DFT results

We ran HSE06 on CuGaTeS (space group Cc) (-2% biaxial strain in the (001) plane) and found that its maximum first-shell bond length around copper is 2.590 Å and its ε_⊥ (normal to the (001) plane) is 2.289 %. When RuCuAl4 (space group C2/m) (+3% uniaxial strain along [100]) is calculated with r2SCAN, the maximum first-shell bond length around copper is 3.135 Å and the strain averaged over the two transverse directions is -1.028 %. We ran PBEsol on Ag2CuS2 (space group P2_1/c) (at 8 GPa) and found that its maximum first-shell bond length around copper is 2.325 Å and its ΔV/V_0 is -10.57 %. We ran r2SCAN on Y3Cu4Ge4 (space group Immm) (-1.5% uniaxial strain along [001]) and found that its maximum first-shell bond length around copper is 2.592 Å and its strain averaged over the two transverse directions is 0.291 %. We ran r2SCAN on BaCu2Se2 (space group Pnma) (-1.2% biaxial strain in the (001) plane) and found that its maximum first-shell bond length around copper is 2.704 Å and its ε_⊥ (normal to the (001) plane) is 0.835 %. We ran PBEsol on Ni2AgCu5 (space group C2/m) (-1% biaxial strain in the (010) plane) and found that its maximum first-shell bond length around copper is 2.637 Å and its ε_⊥ (normal to the (010) plane) is 1.002 %. When TiAl3Cu12 (space group Fmm2) is calculated with r2SCAN, the maximum first-shell bond length around copper is 2.652 Å. We ran r2SCAN on Zr2MnCu (space group Immm) (+3% biaxial strain in the (001) plane) and found that its maximum first-shell bond length around copper is 3.320 Å and its ε_⊥ (normal to the (001) plane) is -2.692 %. We ran r2SCAN on CaCu2O3 (space group Pmmn) (-1.5% uniaxial strain along [100]) and found that its maximum first-shell bond length around copper is 2.009 Å and its strain averaged over the two transverse directions is 0.549 %. When CuBS2 (space group P2_1) (+0.75% uniaxial strain along [001]) is calculated with HSE06, the maximum first-shell bond length around copper is 2.824 Å and the strain averaged over the two transverse directions is -0.194 %. We ran PBEsol on KUCuS3 (space group Cmcm) (+1% uniaxial strain along [001]) and found that its maximum first-shell bond length around copper is 2.338 Å and its strain averaged over the two transverse directions is -0.216 %. We ran r2SCAN on Au3Cu (space group Pmmn) (-0.8% biaxial strain in the (001) plane) and found that its maximum first-shell bond length around copper is 2.852 Å and its ε_⊥ (normal to the (001) plane) is 1.015 %.